Calculated properties

Compound & Case & Theory & Cr-Cl distance (breaking bond) [Å] & Cr-Cl Mayer bond order (breaking bond) & H-O distance (breaking bond) [Å] & H-O Mayer bond order (breaking bond) & Cr-O distance (forming bond) [Å] & Cr-O Mayer bond order (forming bond) \\
\hline
CrO$_2$Cl$_2$ + CH$_3$OH → CrO$_2$(CH$_3$O)Cl + HCl protolysis transition state in the gas phase & singlet path & ωB97X-D3(BJ) & 2.75 & 0.47 & 1.20 & 0.41 & 1.88 & 0.66 \\